- La4N2Te2S in C2/m, at 300 K: r²SCAN+rVV10 frequency ω at which the normalized cumulative κ<sub>L</sub> of 100 nm grains reaches 50% 66 cm^-1, frequency ω at which the normalized cumulative κ<sub>L</sub> of 100 nm grains reaches 90% 326 cm^-1
- KLi<sub>2</sub>BO<sub>3</sub> in Pnma, mobile holes (h⁺): HSE06 + spin-orbit coupling (remark: The holes are so heavy that they may hop rather than move in bands, which the calculation assumes) maximum power factor divided by relaxation time at room temperature 11 ×10¹⁰ W/(m K² s), maximum power factor divided by relaxation time at 600 K 11 ×10¹⁰ W/(m K² s), maximum power factor divided by relaxation time at 900 K 9.0 ×10¹⁰ W/(m K² s)
- NaSmSe<sub>2</sub> in R-3m, calculated at 300 K: r²SCAN+rVV10 third-order anharmonic force in classically sampled thermal configurations as a percent of the harmonic force 21, 100 × τ<sub>4ph</sub>⁻¹/τ<sub>total</sub>⁻¹ for heat-carrying modes 12, coherences' conductivity κ<sub>C</sub> as a percentage of total lattice thermal conductivity 3
- CuTaF<sub>6</sub> in R-3: DFT (r2SCAN) wavenumber of the most intense infrared band 541 cm^-1, IR intensity of the most intense mode 1214 km/mol, total IR intensity 2414 km/mol, highest infrared-active longitudinal optical mode frequency 618 cm^-1